DFT results

NiRh3Ca2 [R-3m, #166]
functional: BEEF-vdW
density of states N(E) averaged over approximately E_F ± 0.4 eV: 0.912 states/eV per atom

GaFe5 [C2/m, #12], (100) surface, t_film = 3.4 Å
functional: r2SCAN+SOC
workfunction: 3.84 eV

W3V2Ta [P4/mmm, #123]
functional: PBEsol
stiffness matrix element C33: 386.7 GPa
stiffness matrix element C44: 55.63 GPa
Poisson's ratio ν_H in the Hill approximation: 0.377
longitudinal sound velocity v_l (polycrystalline): 4.793 km s⁻¹
polycrystalline transverse sound velocity: 2.127 km s⁻¹
θ_D from elastic constants: 289.8 K

MgCa5Te4S2 [C2/m, #12]
functional: SG4
remark: doubtful: it includes the strain energy of another functional's geometry
E_f: -1.56 eV/atom

Co6BSn2 [Fm-3m]
functional: r2SCAN+SOC
remark: doubtful: the run may have ended in a false, metastable or unconverged electronic or spin state
total magnetic moment per atom: 0.74 μ_B/atom

Ir4Cu [I4/m], (101) surface, 6.4 Å film
functional: HSE06
theoretical bandgap energy: 0.00 eV

ordered Ba0.875Ca0.125 [Fm-3m, #225], Li-for-Ca substitution, 1 in every 4 substituted
functional: PET-OMat-S (machine-learned potential)
substitution energy E_sub: 0.29 eV

AlIn2As3 [Imm2, #44]
functional: r2SCAN
lattice constant a: 4.211 angstrom
length of lattice vector b: 12.63 angstrom
length of lattice vector c: 5.960 angstrom
density ρ: 5.042 g cm⁻³
avg. NN distance r_NN: 2.518 angstrom
shortest interatomic distance: 2.452 angstrom

Nb4Ba3O12 [Im-3m, #229]
functional: r2SCAN+SOC
remark: doubtful: the k-mesh, or the interpolation on it, may be too coarse
density of states N(E) averaged over approximately E_F ± 0.4 eV: 0.179 states/eV per atom

InCo3Y3 [Cmcm, #63], neutral Co-on-In antisite, supercell size: 42 atoms
functional: r2SCAN+rVV10
density of states N(E) averaged over approximately E_F ± 0.4 eV: 0.812 states/eV per atom
spin polarization near the Fermi level: -25.72 %
total spin moment per cell: 16.63 μB
largest atomic spin magnetic moment: 1.829 μB

Co6TaTi5 [Cmmm, #65]
functional: MACE-MPA-0 (machine-learned potential)
mean atomic volume: 13.5 A^3/atom

SrRuFeO6 [P312], (11-20) surface, 10.1 Å film
functional: r2SCAN+rVV10
theoretical bandgap energy: 0.38 eV

MoTi2Sb [P4/mmm, #123], Ag-for-Ti substitution, 1 in every 16 substituted
functional: r2SCAN
lattice constant a: 3.448 angstrom
length of lattice vector c: 5.842 angstrom
mean distance between the dopant and its 14 nearest neighbours: 3.055 angstrom
ΔV/V (per-atom volumes): 0.604 %

Ir3Si [I4/mcm]
functional: optPBE-vdW
density of states N(E) averaged over approximately E_F ± 0.4 eV: 0.649 states/eV per atom

Zn4AgPd5 [P4/mmm, #123], (101) surface, t_film = 11.4 Å
functional: r2SCAN
γ_surf: 1.64 J/m2

Na2AcSbTe4 [P2/m], neutral Te interstitial, 32-atom cell
functional: r2SCAN+SOC
theoretical widest gap in the density of states around E_F: 0.689 eV
theoretical HOMO-LUMO energy gap ΔE_HL: 0.689 eV